Calculated properties

crystal & system & method & remark & result \\
\hline
hydroxyl-covered monoclinic HfO$_2$(001) with a bridging OH density of 7.6 × 10¹⁴ cm⁻² & Hf atom (bonded to 4 Cl, and to 3 O of the surface) of intact adsorbed HfCl4, 0.95 nm⁻² coverage & HSE06 ΔSCF on r²SCAN+rVV10 geometries & not checked against measurements; partly dissociated, with a bond stretched by over 18%; less sure for a transition metal in a compound & Hf 4f7/2 binding energy shift relative to Hf bonded to 4 Cl in gas-phase HfCl$_4$ -2.28 eV \\
La$_2$O$_3$(0001) (hexagonal, hydroxylated, 10.0 OH/nm²) & Hf atom (in C7H12HfNO; bonded to O, N and 5 C, and to 3 O of the surface) of the adsorbed product of the step O-Hf(C5H5)(NMe2)2* + H2O → O-Hf(C5H5)(NMe2)(OH)* + HNMe2 (earlier: HfCp(NMe2)3 binds at O-H and loses NMe2 as HNMe2), 0.83 nm⁻² coverage & HSE06 ΔSCF on r²SCAN+rVV10 geometries & not checked against measurements; one of several forms of this termination; the surface is metastable, as it has a lower form; the product may have lower forms; a little less sure, as it converged slowly; less sure for a transition metal in a compound & binding-energy shift of the Hf 4f7/2 photoemission line relative to the Hf site bonded to 3 N and 5 C in the gas-phase HfCp(NMe2)3 precursor -0.68 eV \\